First-principles data

Calculations on Au on Ga's site in wurtzite GaN in P63mc (charge 0, spin 1, about Cs symmetry, nucleus: Ga with 4 N at 1.93 to 1.96 Å, 3.12 Å from the atom with the most spin, mean of 2 alike) with PBEsol on HSE06 geometries (remark: the ground state is unsure; rough, as it's sensitive to the k-mesh; the isotropic part lacks core polarization) yield a Fermi contact term for ⁶⁹Ga of -4.38 MHz and a ⁶⁹Ga anisotropic hyperfine parameter b (A∥ = a + 2b) of 1.53 MHz.

With r²SCAN on HSE06 geometries, we obtain for a Ga-site vacancy next to B incorporated on the Ga sublattice in zincblende gallium arsenide in F-43m (charge -2, spin 1/2, about Cs symmetry, nucleus: Ga with 4 As at 2.45 to 2.49 Å, 5.76 Å from the atom with the most spin) (remark: the isotropic part lacks core polarization; in a test radical the isotropic part was over 25% off the all-electron value) a Fermi contact term for ⁶⁹Ga of 34.8 MHz and a ⁶⁹Ga anisotropic hyperfine parameter b (A∥ = a + 2b) of 5.79 MHz.

With PBEsol on HSE06 geometries, we obtain for C on O's site next to Zn on Ga's site in β-Ga2O3 in C2/m (charge 0, spin 1/2, on the Ga site with 4 O at a mean 1.84 Å and the O site with 3 Ga at a mean 1.87 Å, about C1 symmetry, nucleus: Ga with 3 O at 1.84 to 1.88 Å and 1 C at 1.99 Å, 1.99 Å from the atom with the most spin) (remark: the isotropic part lacks core polarization) a Fermi contact term for ⁶⁹Ga of -8.14 MHz and a ⁶⁹Ga anisotropic hyperfine parameter b (A∥ = a + 2b) of 10.7 MHz.